TaNbC (space group P3m1, #156), vanadium-for-Nb substitution, 11.1% V
functional: LDA
average DOS within approximately ±0.4 eV of the Fermi level: 0.418 states/eV per atom

Mg₈AuAl₂ (space group Immm, #71)
functional: vdW-DF-cx
average DOS within approximately ±0.4 eV of the Fermi level: 0.346 states/eV per atom

ZrTi₂N₄ (space group Cmcm, #63), Sb-for-Ti substitution (SbTi), 12.5% Sb
functional: MS0
average DOS within approximately ±0.4 eV of the Fermi level: 0.071 states/eV per atom

TiWMo₂Co₁₂ (space group P6̄m2, #187), vanadium-for-Mo substitution, 1 in 6
functional: r2SCAN
average DOS within approximately ±0.4 eV of the Fermi level: 0.848 states/eV per atom

VNi₇ (space group P6̄m2, #187)
functional: optB88-vdW
average DOS within approximately ±0.4 eV of the Fermi level: 1.586 states/eV per atom

TaMnB₄ (space group P6/mmm, #191)
functional: HSEsol
average DOS within approximately ±0.4 eV of the Fermi level: 0.217 states/eV per atom
largest atomic spin magnetic moment: 3.457 Bohr magnetons

SbP (space group P-1)
functional: r2SCAN+D3(BJ)
average DOS within approximately ±0.4 eV of the Fermi level: 0.199 states/eV per atom

TaNb₂WS₈ (space group Pmm2, #25), P-for-S substitution (PS) (next to 1 Nb and 2 Ta), 1 in 16
functional: HISS+SOC
average DOS within approximately ±0.4 eV of the Fermi level: 0.332 states/eV per atom